DFT results

rhombohedral perovskite lanthanum cobaltite, neutral La-site vacancy, simulation box of 40 atoms by DFT-r2SCAN (remark: doubtful: the moment doesn't fit the electron count, so bands are partly filled on this k-mesh) => computed gap between filled and empty levels 0.000 eV